Calculated properties

Within HSE06+rVV10 on r2SCAN+rVV10 geometries, isolated Cr atom on free-standing monolayer h-BN with a tetravacancy (one N and its 3 neighbours removed) whose 6 rim sites are occupied by O (where it lands, in a periodic sheet of 68 atoms) is found to have a highest filled level relative to the vacuum (on the atom's side) of -3.24 eV and a lowest empty level relative to the vacuum (on the atom's side) of -1.53 eV.
Within HSE06+rVV10 on r2SCAN+rVV10 geometries, one Na atom on free-standing monolayer h-BN with a six-atom hole (one ring) whose 6 rim atoms each carry one H (where it lands, in a periodic sheet of 72 atoms) is found to have a highest filled level relative to the vacuum (on the atom's side) of -3.23 eV and a lowest empty level relative to the vacuum (on the atom's side) of -1.98 eV.